Simulation summary

We ran HSE06 on Hg substituting for In (site 2 of 2) in InGaSb2 (space group Pmn21) (1 in 8) and found that its theoretical energy gap between occupied and unoccupied states is 0.000 eV. When TiTaW2 (space group No. 216) is calculated with EAM (force field) (remark: without LO-TO splitting), the highest optical phonon frequency at Γ is 266 1/cm. We ran PBEsol on Ru4Ir4Co (space group No. 139) and found that its a is 7.996 Å, its unit cell dimension c is 3.751 Å, its D_calc is 17.06 g/cm³, its average nearest-neighbor distance is 2.637 Å and its minimum nearest-neighbour distance is 2.618 Å. We ran HSEsol on hexagonal InGaO3 (space group P63/mmc) and found that its theoretical maximum bandgap in the neighbourhood of the Fermi energy is 3.410 eV and its theoretical energy gap between occupied and unoccupied states is 3.410 eV. Measurements on InGaO3 (β-Ga2O3 type, C2/m) find a band gap of 3.3 eV (approximate).